Computed values

OH-terminated amorphous HfO$_{2}$ (6.7 OH nm⁻²), reaction MoO2Cl2 → MoO2Cl* + Cl* at a full inhibitor layer of (dimethylamino)trimethylsilane (bound by SiMe3(NMe2) + H* → SiC3H9* + C2H7N; 2.5 per nm²), 1.19 nm² cell; r²SCAN+rVV10 (remark: not checked against measurements; one patch of a glass that a learned potential made); TS energy relative to separated reactants: 0.03 eV; activation barrier from the adsorbed state: 1.22 eV; inhibitor-induced shift in transition-state energy (inhibited minus uninhibited surface, each at its best site): 1.76 eV
amorphous Si3N4 with 4.3 NH2 and 4.3 NH per nm², reaction N-[C3H7Cl2Si]* + HfCl4 → N-HfCl3* + [C3H7Cl2Si]Cl at a full inhibitor layer of trichloro(propyl)silane (bound by Si(nPr)Cl3 + H* → SiC3H7Cl2* + HCl; 2.6 per nm²), 1.16 nm² cell; r²SCAN+rVV10 (remark: not checked against measurements; a higher saddle may lie on the way; its edge-sharing tetrahedra may be unusually reactive; one patch of a glass that a learned potential made; the slab has a lower form); TS energy relative to separated reactants: 2.34 eV; activation barrier from the adsorbed state: 3.00 eV